Computed values

Cd2HgS2Te in Imm2, (010) in-plane biaxial strain of +1.5%; B1WC; computed band gap: 0.89 eV
Sc2WN4 in Fddd; DSH; computed band gap: 2.01 eV
Sr2SeTe in R-3m; r2SCANh; computed band gap: 2.60 eV
Cd2SeTe in P4/mmm; DFT-HSE06; computed band gap: 0.00 eV
Pd2Cu2InSn in I4mm; DFT-HSE06; computed band gap: 0.00 eV
TaNi in P4/nmm, (001) in-plane biaxial strain of +0.75%; DFT-HSE06; computed band gap: 0.00 eV
Rb2AuF in R-3m; DFT-r2SCAN; computed band gap: 2.20 eV
Ga3AlP3N in R3m; DFT-r2SCAN; computed band gap: 0.47 eV
hexagonal La2O3, +3.6% shear, axes [0001] and [11-20]; vdW-DF3-opt2; computed band gap: 3.72 eV; vs observed: unstrained La2O3 (P-3m1): band gap 6.0 eV (approximate)
Ba2HfPtO6 in Fm-3m; DFT-HSE06; computed band gap: 3.26 eV
TaNbTi2C2 in P3m1, constrained to the TaNbMo2C2 lattice; TPSS; computed band gap: 0.00 eV
epsilon-Au3In, at 6 GPa; DFT-PBEsol; computed band gap: 0.00 eV
ScInF6 in Fm-3m; DFT-HSE06; computed band gap: 8.30 eV
La2YFe3Si6 in C2/m; DFT-HSE06; computed band gap: 0.00 eV
AgLi2LaP2 in P-3m1, constrained to the NaLi2LaP2 lattice; LDA (VWN); computed band gap: 0.41 eV
Be2Hg4TeSe5 in Cm, (001) in-plane biaxial strain of -1.5%; DFT-HSE06; computed band gap: 1.02 eV